When In2GaAlSb3As (Amm2, No. 38) is calculated with GGA-PBEsol, the mixing energy relative to In2GaAlSb4 and In2GaAlAs4 in the Pmm2 structure is 10.76 meV/atom.
When In4Ga2Al2SbAs7 (Amm2, No. 38) is calculated with HSE (remark: doubtful: it includes the strain energy of another functional's geometry), the mixing energy relative to In2GaAlSb4 and In2GaAlAs4 in the Pmm2 structure is 7.013 meV/atom.